According to r2SCAN+rVV10, the band of the Si-O stretch of O bonded to Hf and Si (mixed with the C-C stretch of CH3 bonded to C; the higher in wavenumber of 2 such; 2 modes per cell) at the reacting site after the step O-H* + (O)2Hf(NEtMe)2* → (O)3Hf(NEtMe)* + HNEtMe (earlier: Hf(NEtMe)4 binds at O-H and loses NEtMe as HNEtMe, then the grafted group loses NEtMe as HNEtMe to another O-H) on amorphous SiO2 with 4.1 OH per nm² (1.5 nm² cell) (remark: such values missed their lab check in r2SCAN+rVV10; one small patch, and a learned potential made the glass; the product may have lower forms) has a harmonic wavenumber (intensity-weighted mean) of 1080 cm-1.